r2SCAN predicts that LuCr2Si2 [I4/mmm] has a density of 6.85 g/cm³, an energy above competing phases of -67 meV/atom, a cohesive energy of 4.65 eV/atom and a states at Fermi level of 0.43 per eV per atom.

r2SCAN gives KAgLa2Se4 [R-3m] a density of 5.26 g/cm³, an energy above competing phases of 39 meV/atom and a cohesive energy of 4.49 eV/atom.

r2SCAN predicts that Li5AuAs2 [P63/mmc] has a density of 4.70 g/cm³, an energy above competing phases of 23 meV/atom and a cohesive energy of 2.84 eV/atom.

PBE gives antimony(III) oxide [F-43m] a density of 6.27 g/cm³, an energy above competing phases of 365 meV/atom, a cohesive energy of 3.87 eV/atom and a states at Fermi level of 0.41 per eV per atom. When Sb2O3 (orthorhombic, Pccn) is measured, the density is 5.7 g/cm³ (approximate). When Sb2O3 (phase not stated) is measured, the cohesive energy is 4.14 eV per atom (heats of formation).

r2SCAN gives LiTe [P63/mmc] a density of 4.31 g/cm³, an energy above competing phases of 87 meV/atom, a cohesive energy of 2.73 eV/atom and a states at Fermi level of 0.34 per eV per atom.

r²SCAN+rVV10 predicts that Bi3IrI2 [C2/m] has a density of 9.17 g/cm³, an energy above competing phases of 36 meV/atom, a cohesive energy of 3.25 eV/atom and a states at Fermi level of 0.38 per eV per atom.

PBE predicts that Ca2VN3 [Cmc21] has a density of 3.14 g/cm³, an energy above competing phases of 37 meV/atom and a cohesive energy of 5.32 eV/atom.

PBE gives scandium dihydride [Pnma] a density of 2.96 g/cm³, an energy above competing phases of 184 meV/atom, a cohesive energy of 3.38 eV/atom and a states at Fermi level of 0.55 per eV per atom. Measurements on ScH2 (Fm-3m) find a density of 2.851 g/cm³ (X-ray).

PBEsol predicts that Rb6Fe2Ge5As7 [R3m] has a density of 4.75 g/cm³ and a states at Fermi level of 0.17 per eV per atom.

PBEsol gives Ti2Ta5Ga3C4 [Pmma] a density of 11.17 g/cm³ and a states at Fermi level of 0.38 per eV per atom.

r²SCAN+U gives Fe2CrF6 [P2] a density of 4.12 g/cm³ and an energy above competing phases of 84 meV/atom.

r2SCAN gives ZrMnIr2 [Pmmm] a density of 13.79 g/cm³, an energy above competing phases of 14 meV/atom, a cohesive energy of 6.51 eV/atom and a states at Fermi level of 0.30 per eV per atom.

r2SCAN predicts that TmNi3In2 [R3m] has a density of 9.93 g/cm³, an energy above competing phases of 77 meV/atom and a states at Fermi level of 0.57 per eV per atom.

PBE gives IrSb2 [Pa-3] a density of 10.60 g/cm³, an energy above competing phases of 134 meV/atom, a cohesive energy of 4.46 eV/atom and a states at Fermi level of 0.94 per eV per atom. When IrSb2 (P21/c) is measured, the density is 10.98 g/cm³ (300 K).

r²SCAN+U gives CaCoTc2O6 [R3] a density of 5.77 g/cm³ and an energy above competing phases of 55 meV/atom.

PBE gives Lu7Ir2Se2 [Imm2] a density of 11.31 g/cm³, an energy above competing phases of -43 meV/atom, a cohesive energy of 5.50 eV/atom and a states at Fermi level of 0.49 per eV per atom.

r2SCAN gives PrMg3Te4 [P3m1] a density of 4.47 g/cm³ and a states at Fermi level of 0.147 per eV per atom.

r2SCAN gives Li2SrGeS4 [I-42m] a density of 2.98 g/cm³, an energy above competing phases of -40 meV/atom and a cohesive energy of 4.02 eV/atom. In experiments on Li2SrGeS4 (I-42m), the density is 3.027 g/cm³ (tetragonal, calculated from X-ray cell).

PBE gives CePtSi [P-6m2] a density of 9.75 g/cm³, an energy above competing phases of 11 meV/atom, a cohesive energy of 5.91 eV/atom and a states at Fermi level of 1.33 per eV per atom.

r2SCAN gives pyrochlore Mn2Sc2O7 a density of 4.72 g/cm³, an energy above competing phases of -26 meV/atom and a cohesive energy of 6.00 eV/atom.

r²SCAN+U+rVV10 gives cobalt(II) hydroxide [C2/m] a density of 3.91 g/cm³ and an energy above competing phases of -14 meV/atom. Measurements on Co(OH)2 (β, C6 type, P-3m1) find a density of 3.81 g/cm³.

r²SCAN+rVV10 predicts that K2TlBiCl6 [Pc] has a density of 3.81 g/cm³ and a cohesive energy of 3.14 eV/atom.

r2SCAN gives sodium plumbate [C2/c] a density of 6.56 g/cm³, an energy above competing phases of 41 meV/atom and a cohesive energy of 3.70 eV/atom.

r2SCAN gives Sr3CrOsO7 [I4mm] a density of 6.63 g/cm³, a cohesive energy of 5.57 eV/atom and a states at Fermi level of 0.179 per eV per atom.

rev-vdW-DF2 predicts that AgTaS3 [Cmcm] has a density of 6.92 g/cm³, an energy above competing phases of -24 meV/atom and a states at Fermi level of 0.03 per eV per atom. As measured, AgTaS3 (phase not stated) has a density of 6.82 g/cm³ (orthorhombic, layered).

r2SCAN predicts that Cu2FeCrS4 [I-42m] has a density of 4.17 g/cm³, an energy above competing phases of 114 meV/atom, a cohesive energy of 4.01 eV/atom and a states at Fermi level of 0.45 per eV per atom.

r2SCAN gives AgMn2O4 [C2/c] a density of 5.92 g/cm³, an energy above competing phases of 118 meV/atom and a cohesive energy of 4.56 eV/atom.

PBE predicts that gallium phosphate [F-43m] has a density of 2.37 g/cm³, an energy above competing phases of 76 meV/atom and a cohesive energy of 5.13 eV/atom. In the lab, GaPO4 (α-quartz homeotype, P3121) shows a density of 3.57 g/cm³ (single crystal, 298 K).

r2SCAN predicts that osmium dioxide [Pa-3] has a density of 12.71 g/cm³, an energy above competing phases of 75 meV/atom, a cohesive energy of 5.57 eV/atom and a states at Fermi level of 0.43 per eV per atom. In the lab, OsO2 (P42/mnm) shows a cohesive energy of 5.47 eV per atom (heats of formation). In the lab, OsO2 (rutile, P42/mnm) shows a density of 11.38 g/cm³ (directly measured density).

r²SCAN+U gives Cs2Fe4O9 [P-3m1] a density of 4.09 g/cm³.

r²SCAN+rVV10 gives CsAgCu2Te2 [C2/m] a density of 6.53 g/cm³ and a cohesive energy of 3.30 eV/atom.

r2SCAN gives BaZnSi [P-6m2] a density of 4.78 g/cm³, an energy above competing phases of -28 meV/atom, a cohesive energy of 3.19 eV/atom and a states at Fermi level of 0.26 per eV per atom.